Computed values

Crystal & System & Method & Remark & Stable charge with the Fermi level at the VBM of 4H-SiC [e] & Stable charge with the Fermi level at the CBM of 4H-SiC [e] \\
\hline
a C vacancy near the interface of SiO2 on the polar faces of 4H-SiC & 5.8 Å into the 4H-SiC from interface 2, the C face, (000-1), of 4H-SiC against SiO2, at a site bonded to 4 Si & HISS & one site in one model; shallow levels aren't counted & 2 & -2 \\